Within PET-OMat-S (machine-learned potential), Pd (space group Fm-3m) (+1.6% biaxial strain in the (110) plane) is found to have a ΔE vs. the undeformed cell of 5.402 meV/atom and a half-trace of the in-plane stress tensor (compression negative) of 3.524 GPa. Within PET-MAD-S 1.6 (machine-learned potential), VMoSi2 (space group Pmm2) (remark: doubtful: it relaxed to a cell whose proportions differ from the given one's by over 8%) is found to have a Hill shear modulus of 72.96 GPa, a polycrystalline Young's modulus (Hill) of 193.3 GPa, a Poisson's ratio (Voigt–Reuss–Hill average) of 0.325, a vL (polycrystal) of 6.749 km/s, a transverse sound velocity vt of the polycrystalline aggregate of 3.436 km/s and a Debye temperature ΘD from the average sound velocity of 479.8 K. Within DFT-PBEsol, GaAl2Sb3 (space group C222) is found to have a transverse sound velocity vt of the polycrystalline aggregate of 2.520 km/s and a Debye temperature ΘD from the average sound velocity of 271.2 K. HfZr2C3 (space group P3m1) ((0001) plane strained biaxially by +0.8%) was studied in DFT (r2SCAN) (remark: without LO-TO splitting), where its maximum zone-center phonon frequency (no LO-TO splitting) equals 669 cm^-1. Ga7AlN5As3 (space group P3m1) was studied in SevenNet-0 (machine-learned potential) (remark: without LO-TO splitting), where its maximum zone-center phonon frequency (no LO-TO splitting) equals 469 cm^-1. Nb2WMo4 (space group R3m) was studied in hybrid DFT (HSE06), where its DOS within ~0.2 eV of EF equals 0.372 states/eV per atom. Within PET-OMAD-S (machine-learned potential), Ti3MoSi2Ge2 (space group Pmm2) is found to have a V/N of 15.0 Å³ per atom. Within vdW-DF-cx, BaSr3Te4 (space group P4/mmm) is found to have a calculated minimum vertical band gap of 1.627 eV. Within PBEsol+DMFT, KLiPdCl6 (space group P312) is found to have a largest lasting magnetic moment of any d shell in the paramagnetic regime of 0.000 μB and a maximum equal-time d-shell moment of 1.073 μB. TiNH (space group F-43m) was studied in MN15, where its V/N equals 8.2 Å³ per atom. Within DFT (r2SCAN), VCu2Zn (space group P4/mmm) is found to have an E_f of 0.01 eV atom⁻¹. Pb3Cd2S3Te2 (space group R3m) was studied in BEEF-vdW, where its me* equals 0.21 m_e. Within PET-MAD-S 1.6 (machine-learned potential), Hg5S4Te (space group R3m) is found to have a B0 of 50 GPa. Within DFT (r2SCAN), Ta3Al5 (space group Cmmm) is found to have a B0 of 153 GPa. Within DFT-PBEsol, SrNiGa3 (space group I4mm) is found to have a ρλ figure of merit for basal-plane transport of 10.30 10⁻¹⁶ Ω m², a ρ0 × λ (∥ c) of 13.53 10⁻¹⁶ Ω m², a Poisson's ratio (Voigt–Reuss–Hill average) of 0.288, a vL (polycrystal) of 4.380 km/s, a transverse sound velocity vt of the polycrystalline aggregate of 2.390 km/s and a Debye temperature ΘD from the average sound velocity of 298.8 K. CsPbSb (space group P63mc) was studied in DFT-PBEsol (remark: without LO-TO splitting), where its maximum zone-center phonon frequency (no LO-TO splitting) equals 140 cm^-1.